DFT results

Q: What does PBEsol+DMFT give for Sn3TiSSe7 (space group P3m1) (P = 4 GPa)?
A: The calculated band gap is 0.0 eV.

Q: What does HSE06 give for Mg2Pb3Se3S2 (space group Imm2) (+1.5% uniaxial strain along [100])?
A: The calculated smallest direct gap is 1.485 eV, the energy relative to the unstrained cell is 1.263 meV/atom and the uniaxial stress, positive in tension is 1.166 GPa.

Q: What does r²SCAN give for the barium lead tin oxide BaPbSn2O6 (space group Amm2)?
A: The longest distance from Ba to its first shell of neighbours is 3.089 Å.

Q: What does HSE06 give for GaLuB2O6 (space group R-3) (+3% (0001) biaxial strain)?
A: The calculated smallest direct gap is 6.614 eV.

Q: What does PBEsol give for the Fe-Ni compound Fe7Ni (space group Pmmm) (+2% (100) biaxial strain)?
A: The lattice constant a is 2.740 Å, the lattice constant b is 4.032 Å, the lattice constant c is 8.079 Å, the density is 8.365 g/cm³, the mean distance to the nearest neighbour is 2.432 Å and the shortest distance from Ni to its first shell of neighbours is 2.437 Å.

Task: estimate the rev-vdW-DF2 result for In2SnF4 (space group I4/mmm) (on the lattice of In2PbF4).
Answer: calculated smallest direct gap 2.259 eV

Q: What does r²SCAN give for SrAlBi2 (space group P4/mmm)?
A: The density of states within about 0.2 eV of the Fermi level is 0.394 states/eV per atom and the mean Fermi velocity is 8.756 10⁵ m/s.

Q: What does HSE06 give for AgGaS2 (space group P3m1) (+3% uniaxial strain along [11-20], other dimensions held)?
A: The mean distance to the nearest neighbour is 2.412 Å, the shortest distance from Ag to its first shell of neighbours is 2.449 Å and the longest distance from Ag to its first shell of neighbours is 2.974 Å.

Q: What does HSE06+D3 give for thiourea (CH4N2S) (space group Pnma) (+2.4% uniaxial strain along [001], other dimensions held) (remark: doubtful)?
A: The hole mass (harmonic mean over directions) is 1.532 m_e.

Task: estimate the PBEsol+U result for the sodium nickel tin oxide Na2NiSnO4 (space group P2/m) (magnetic configuration: parallel).
Answer: net moment 0.2 μB/atom

Q: What does PET-OMat-S (machine-learned potential) give for Cd3GeTe4 (space group Pm-3m)?
A: The longitudinal speed of sound in a polycrystal is 3.399 km/s, the transverse speed of sound in a polycrystal is 1.840 km/s and the elastic Debye temperature is 200.3 K.

Q: What does r²SCAN give for the indium copper oxide In4CuO7 (space group C2/m) (P = 8 GPa)?
A: The volume is 11 Å³/atom.

Q: What does r²SCAN give for In4NAs2Sb (space group R3m) (-3% uniaxial strain along [0001], other dimensions held)?
A: The mean distance to the nearest neighbour is 2.464 Å, the shortest distance from Sb to its first shell of neighbours is 2.715 Å and the longest distance from Sb to its first shell of neighbours is 2.775 Å.

Q: What does OFR2 give for the La-Ni-Cu compound La2NiCu (space group Amm2)?
A: The calculated band gap is 0.0 eV.

Q: What does PBEsol give for CrAg3S4 (space group P-43m)?
A: The net moment is 0.1 μB/atom.

Task: estimate the r²SCAN result for the thallium manganese bromide TlMnBr3 (space group Pm-3m).
Answer: net moment 0.0 μB/atom

Q: What does MACE-MPA-0 (machine-learned potential) give for the Fe-Co-Mn compound Fe3Co2Mn (space group P-3m1)?
A: The shear modulus (Hill average) is 85.81 GPa, the Young's modulus (Hill average) is 219.8 GPa, the elastic constant C11 is 320.1 GPa, the elastic constant C12 is 107.9 GPa, the elastic constant C13 is 72.78 GPa and the elastic constant C33 is 356.6 GPa.

Q: What does PBEsol+D3(BJ) give for C14H14Cl2ZnN2O (space group P-1) (in the unit cell of C14H14Cl2HgN2O) (remark: doubtful)?
A: The hole mass (harmonic mean over directions) is 2.583 m_e.

Q: What does revTPSS give for Mo2As2P (space group Cm)?
A: The density of states within about 0.4 eV of the Fermi level is 0.273 states/eV per atom.

Task: estimate the PBEsol result for the zirconium platinum germanide ZrPtGe2 (space group P4/nmm).
Answer: volume 17 Å³/atom

Q: What does r²SCAN give for the Ca-Zn compound CaZn (space group Cmcm)?
A: The density of states within about 0.2 eV of the Fermi level is 0.748 states/eV per atom.

Q: What does r²SCAN give for the potassium molybdenum fluoride K2MoF6 (space group P-3m1) (remark: doubtful: the cells may be in different spin or electronic states, so their differences needn't come from the stated change)?
A: The calculated band gap is 0.0 eV.

Q: What does HSE06 give for TlAuS2 (space group Cmcm)?
A: The density is 6.272 g/cm³, the mean distance to the nearest neighbour is 2.568 Å, the lattice constant a is 4.958 Å, the lattice constant b is 14.26 Å, the lattice constant c is 6.974 Å and the mean distance from the Tl site to its 8 nearest neighbours is 3.381 Å.

Q: What does r²SCAN give for the Sr-Pt-Zn compound SrPtZn4 (space group P-6m2)?
A: The density of states within about 0.2 eV of the Fermi level is 0.495 states/eV per atom.

Q: What does MACE-MPA-0 (machine-learned potential) give for ordered Zr0.5Ti0.5MnCo (space group Pc)?
A: The volume is 13 Å³/atom.

Task: estimate the PBEsol result for chalcopyrite CdGeAs2 (+1.5% (110) biaxial strain).
Answer: energy relative to the unstrained cell 3.827 meV/atom and mean in-plane stress, positive in tension 1.678 GPa

Task: estimate the mTASK result for Fe2Pd9Cu (space group P4/mmm).
Answer: density of states within about 0.4 eV of the Fermi level 0.652 states/eV per atom, spin polarisation near the Fermi level -36.83 % and largest spin moment on one atom 3.717 μB

Q: What does GW (G0W0 from HSE06) give for I2Br (space group C2) (+0.5% uniaxial strain along [100]) (remark: doubtful: the step to a band edge, which was taken from another method's bands, may not hold here)?
A: The calculated smallest direct gap is 3.194 eV.

Q: What does PBEsol give for Al7PAs2Sb4 (space group R3m) (at 6 GPa)?
A: The mean electron mass is 0.33 m_e.

Q: What does OFR2 give for the sodium lithium titanium fluoride NaLiTiF6 (space group P312)?
A: The energy of formation is -3.2 eV/atom.

Task: estimate the rVV10 result for the tin zinc oxide Sn3ZnO4 (space group Amm2).
Answer: hole mass (harmonic mean over directions) 0.849 m_e

Task: estimate the r2SCAN+rVV10 result for the hafnium zirconium titanium selenide HfZrTiSe6 (space group Cm).
Answer: energy of formation -1.5 eV/atom